Calculated properties

compound, space group, theory, result
trigonal As₆BiK₃Se₁₂, P3̄, r2SCAN+rVV10, average QTAIM charge of K 0.83 e; average QTAIM charge of Bi 1.12 e; average QTAIM charge of As 0.51 e; average QTAIM charge of Se -0.56 e
monoclinic AuPtTe₄, C2/m, r2SCAN+rVV10, average QTAIM charge of Pt -0.43 e; average QTAIM charge of Au -0.30 e; average QTAIM charge of Te 0.18 e
monoclinic AgGa₆Zn, C2/m, r²SCAN, average QTAIM charge of Ag -0.38 e; average QTAIM charge of Zn -0.14 e; average QTAIM charge of Ga 0.09 e
cubic Na₃O₁₂Sc₂V₃, Ia3̄d, r²SCAN, average QTAIM charge of Na 0.90 e; average QTAIM charge of Sc 2.16 e; average QTAIM charge of V 2.28 e; average QTAIM charge of O -1.15 e